Computed values

1. CH$_3$N(C)CH$_2$CH$_2$N(CH$_2$)CH$_3$ on Al/Ni-terminated NiAl(110): r2SCAN+rVV10//rev-vdW-DF2 (remark: the same calculation in rev-vdW-DF2 missed its lab check) formation energy relative to CH$_4$(g), NH$_3$(g) and H$_2$(g) 7.28 eV